Simulation summary

[hybrid DFT (HSE06)] Nb2Ru3Sn2 (R3m): conduction-band effective mass = 0.28 m₀
[hybrid DFT (HSE06)] AgAuCd2Ga2Te6 (P1): conduction-band effective mass = 0.06 m₀
[DFT (r2SCAN)] CsRbZnSe (F-43m): conduction-band effective mass = 0.37 m₀
[DFT (PBEsol)] ZnSiSb2 (I-42d): conduction-band effective mass = 0.15 m₀
[DFT (PBEsol)] ordered Zn0.75Hg0.25S0.75Se0.25 (Amm2): conduction-band effective mass = 0.10 m₀
[MN15-L] AlGa3P2AsSb (Pmm2) (remark: doubtful): conduction-band effective mass = 0.29 m₀
[DFT (r2SCAN)] In2Al2SbAs3 (Cm): conduction-band effective mass = 0.08 m₀
[DFT-LDA] BeMg3SeTe3 (Cm): conduction-band effective mass = 0.18 m₀